DFT results

The carbon-sulfur pair (CB–SN) in cubic BN (charge +1, C3v symmetry, atom: the defect's C, with 3 N and 1 S as neighbours) was studied in PBEsol at r2SCAN's lattice, where its highest single-atom vibrational wavenumber with all other atoms frozen equals 979 cm^-1.

The vacancy-hydrogen pair ($\mathrm{Va_{Hf}}$–$\mathrm{H_{i}}$) in o-HfO$_{2}$ [Pca2$_{1}$, orthorhombic] (charge -1, C1 symmetry, atom: the defect's O, with 1 O and 3 Hf as neighbours) was studied in r²SCAN, where its highest single-atom vibrational wavenumber with all other atoms frozen equals 646 cm^-1, its Einstein wavenumber along the intermediate principal axis (all other atoms fixed) equals 515 cm^-1 and its lowest vibrational wavenumber from the single-atom partial Hessian (all other atoms frozen) equals 292 cm^-1.

Within HSE06 at r2SCAN's lattice, Be on Ga's site next to Sn on Ga's site in β-Ga2O3 [C2/m] (charge +1, at a 4-fold site of Ga and a 6-fold site of Ga, Cs symmetry, atom: the defect's Be, with 4 O as neighbours) is found to have a highest single-atom vibrational wavenumber with all other atoms frozen of 778 cm^-1.

O on N's site next to a vacancy of N in wurtzite AlN [P63mc] (charge -2, Cs symmetry, atom: the defect's O, with 3 Al as neighbours) was studied in HSE06 at r2SCAN's lattice, where its highest single-atom vibrational wavenumber with all other atoms frozen equals 626 cm^-1.

Within RPBE at r2SCAN's lattice, Bi on Si's site next to S on Si's site in diamond cubic Si [Fd-3m] (charge +1, C3v symmetry, atom: the defect's S, with 3 Si as neighbours) is found to have an Einstein wavenumber ν̃_E in the stiffest direction with the remaining atoms held fixed (supercell of 64 sites, one k-point) of 288 cm^-1.

The chlorine-phosphorus pair (ClC–PSi) in 4H-SiC [P6$_{3}$mc, hexagonal] (4H polytype, charge +1, Cs symmetry, atom: the defect's P, with 3 C and 3 Si as neighbours) was studied in r²SCAN, where its highest single-atom vibrational wavenumber with all other atoms frozen equals 529 cm^-1, its Einstein wavenumber along the intermediate principal axis (all other atoms fixed) equals 526 cm^-1 and its lowest vibrational wavenumber from the single-atom partial Hessian (all other atoms frozen) equals 393 cm^-1.

O on Se's site next to a vacancy of W in 2H-WSe2 [P63/mmc] (2H polytype, at the measured lattice, charge -1, Cs symmetry, atom: the defect's O, with 2 W as neighbours) was studied in r²SCAN (remark: the ground state's spin is unsure), where its highest single-atom vibrational wavenumber with all other atoms frozen equals 587 cm^-1, its Einstein wavenumber along the intermediate principal axis (all other atoms fixed) equals 456 cm^-1 and its lowest vibrational wavenumber from the single-atom partial Hessian (all other atoms frozen) equals 300 cm^-1.

Al on Zr's site next to Si on Hf's site in HfZrO4 [Pc] (polar orthorhombic phase, Hf and Zr in alternate (001) planes, charge -1, C1 symmetry, atom: the defect's Si, with 5 O as neighbours) was studied in PBEsol at r2SCAN's lattice, where its Einstein wavenumber ν̃_E in the stiffest direction with the remaining atoms held fixed (supercell of 96 sites, one k-point) equals 487 cm^-1.